First-principles data

Calculations on SnGe2Si2 (Cm, no. 8) with r2SCAN yield a hole effective mass (harmonic mean over directions) of 0.118 mₑ. With PBEsol, we obtain for RbCl (Pm-3m, no. 221) ((110)-plane biaxial strain: +1%) (remark: doubtful) a hole effective mass (harmonic mean over directions) of 1.415 mₑ. Calculations on Al2BN3 (P3m1) with LDA yield a hole effective mass (harmonic mean over directions) of 0.832 mₑ. With LDA, we obtain for K2Sn2Se5 (C2/c) (at 3 GPa) a hole effective mass (harmonic mean over directions) of 0.718 mₑ. Calculations on BaTeO4 (F-43m, no. 216) with LDA (remark: doubtful) yield a hole effective mass (harmonic mean over directions) of 2.114 mₑ. Calculations on LaLuAl2O6 (P4/mmm, no. 123) with LAK (remark: doubtful) yield a hole effective mass (harmonic mean over directions) of 0.886 mₑ. With PBE, we obtain for Hf2TiO6 (P-3m1, no. 164) a hole effective mass (harmonic mean over directions) of 0.728 mₑ. With WC, we obtain for cubic BaTiO3 (Pm-3m, no. 221) (uniaxially strained by +4.5% along [001]) (remark: doubtful) a hole effective mass (harmonic mean over directions) of 1.217 mₑ. Calculations on Pb2SnGeS6 (Amm2, no. 38) with r2SCAN (remark: doubtful) yield a hole effective mass (harmonic mean over directions) of 0.891 mₑ. Calculations on cinnabar HgTe with GLLB-SC yield a hole effective mass (harmonic mean over directions) of 0.667 mₑ. Experimentally, HgTe (F-43m) has a hole mass of 0.5 m_e (density-of-states). Calculations on Mg2PBr (P3m1, no. 156) with PBE+D3+SOC (remark: doubtful) yield a hole effective mass (harmonic mean over directions) of 0.469 mₑ. Calculations on HfSiC2 (P3m1) with PBE (remark: doubtful) yield a hole effective mass (harmonic mean over directions) of 1.329 mₑ. Calculations on Ga7AlN8 (Cm, no. 8) (uniaxially strained by -1.5% along [010]) with PBE yield a hole effective mass (harmonic mean over directions) of 0.466 mₑ, a ΔE vs. the undeformed cell of 2.399 meV atom⁻¹ and a uniaxial normal stress (compression negative) of -4.340 GPa. With PBEsol, we obtain for CdZnS2 (P3m1, no. 156) ((0001)-plane biaxial strain: -0.5%) a hole effective mass (harmonic mean over directions) of 0.409 mₑ, a ΔE vs. the undeformed cell of 0.516 meV atom⁻¹ and an average in-plane normal stress (+ tensile, − compressive) of -0.578 GPa. With PBE, we obtain for NaMn2InTe4 (I-42m, no. 121) (uniaxial ε_[110] = +4.5%, ε_⊥ = 0) (remark: doubtful) a hole effective mass (harmonic mean over directions) of 2.037 mₑ. With GFN1-xTB (tight binding), we obtain for HfTi3O8 (C2/m) (+2.4% shear strain between [001] and [010]) a hole effective mass (harmonic mean over directions) of 0.797 mₑ, a ΔE vs. the undeformed cell of 1.564 meV atom⁻¹ and a shear component of the stress tensor of 2.146 GPa. Calculations on MgSnO2 (P4/nmm, no. 129) with SCAN yield a hole effective mass (harmonic mean over directions) of 0.702 mₑ. Calculations on In2GaAlP4 (P-4m2) (+0.5% biaxial strain in the (001) plane) with LDA yield a hole effective mass (harmonic mean over directions) of 0.194 mₑ. With PBE+D3(BJ), we obtain for LiCH3O3 (Pna2_1, no. 33) (remark: doubtful) a hole effective mass (harmonic mean over directions) of 5.610 mₑ. Calculations on GaAl2P3 (I-4m2) with PBEsol yield a hole effective mass (harmonic mean over directions) of 0.296 mₑ, a G_H of 47.93 GPa, a polycrystalline Young's modulus (Hill) of 121.3 GPa, a C11 of 159.9 GPa and a C12 of 34.77 GPa. Calculations on Pb3HfTi2O9 (P4mm, no. 99) with PBE yield a hole effective mass (harmonic mean over directions) of 0.588 mₑ. With PBE, we obtain for SnWO5 (Pmn2_1, no. 31) (under biaxial strain of -3% in the (001) plane, other dimensions fixed) a hole effective mass (harmonic mean over directions) of 2.110 mₑ and an average in-plane normal stress (+ tensile, − compressive) of -13.79 GPa. With LDA, we obtain for MgZn3SSe3 (Pm, no. 6) ((001)-plane biaxial strain: -2%) a hole effective mass (harmonic mean over directions) of 0.301 mₑ, a ΔE vs. the undeformed cell of 4.412 meV atom⁻¹ and an average in-plane normal stress (+ tensile, − compressive) of -1.587 GPa. With rSCAN, we obtain for KSrVO4 (Pnma, no. 62) ((100)-plane biaxial strain: +1.5%) a hole effective mass (harmonic mean over directions) of 2.440 mₑ.